Compound & Symmetry & System & Theory & Density of states within about 0.2 eV of the Fermi energy [states/eV per atom] \\
\hline
ordered Sn$_{0.6}$Si$_{0.1}$Ge$_{0.3}$ & Imm2 & - & HSE06 hybrid DFT & 0.035 \\
ordered InAs$_{0.5}$P$_{0.5}$ & P4/mmm & under +0.75% shear between [001] and [110] & DFT (PBEsol) & 0.569 \\
TaPt$_2$SSe$_5$ & P3m1 & - & DFT (PBEsol) & 0.299 \\
ordered Ge$_{1.5}$Sn$_{0.5}$C$_3$ & R3m & - & revTPSS & 0.125 \\